First-principles data

compound & system & theory & remark & d_Al-C [Å] & d_min(Al_ads–O_surf) [Å] & longest Al–O(surf) bond length [Å] & height relative to the topmost heavy atom of the surface before adsorption [Å] \\
\hline
OH- and H-passivated Ge(100)-2×1 (one of each per dimer, OH lining one side of the row and H the other) & Al atom (in C2H6Al; bonded to 2 C, and to 2 O of the surface) of the adsorbed product of the step O-H* + AlMe3 → O-AlMe2* + CH4, adsorption density 0.78 nm⁻² & r2SCAN+rVV10 & the product may have lower forms & 1.96 & 1.76 & 1.97 & 1.0 \\